WS2, PKA on the S sublattice, 2H, atom with 3 W neighbours, 168-atom supercell, 0 K, lattice constants from r2SCAN+rVV10, PKA direction ≈3° from [11-20], 47° from the direction to a bonded neighbour, path passing 0.2 Å from the S atom 3.2 Å along it by r2SCAN molecular dynamics (remark: not checked against measurements; from the kinematics of one head-on collision with a free atom) => minimum Xe ion energy to give the threshold recoil (for any lasting damage) 37.6 eV, minimum electron energy to give the threshold recoil (for any lasting damage) 273 keV
NiSi (space group Pnma, No. 62), Al_Si–Al_Si defect pair, MnP-type, supercell with 96 lattice sites, 3.28 Å apart after relaxation, sites 3.33 Å apart in the perfect lattice, 2 host neighbours in common by r2SCAN => change in the relaxation volume on pairing 0.1 Å³, largest displacement of a host atom 0.15 Å, Bader charge of Al (the lower of its 2 distinct values) 1.91 e, Bader charge of Al (the higher of its 2 distinct values) 1.92 e, shortest Al-Ni distance (the lower of its 2 distinct values) 2.36 Å, shortest Al-Ni distance (the higher of its 2 distinct values) 2.37 Å
non-crystalline GeO2, one Ar atom, at one cell's bottleneck, in a ring of 7 Ge and 7 O atoms, centred 1.51 Å from the nearest atom of the undisturbed glass, closest contact Ar to O 2.69 Å by PBE0-D3(BJ) on r2SCAN+rVV10 geometries (remark: not checked against measurements; a learned potential made the glass) => barrier to permeation (highest point of the easiest path through the glass, relative to the free gas) 1.78 eV, barrier to diffusion (highest point of the easiest path through the glass, relative to the lowest site) 2.02 eV
amorphous Si2N2O, reaction Si-O + H2S → Si-SH + H-O of one molecule with one Si-O bond, at one 1.63 Å bond picked for a low transition state and for a low product, with the attacked Si bonded to 3 O and 1 N, and the leaving O to 2 Si at an angle of 120° to the bond by r2SCAN+rVV10 (remark: this method missed its lab check on reaction energies; a learned potential made the glass; the attacked bond doesn't fully break) => free energy of reaction (each gas at 1 bar, 25 °C) 0.62 eV, free energy of reaction (each gas at 1 bar, 400 °C) 1.27 eV, free energy of reaction (each gas at 1 bar, 900 °C) 2.11 eV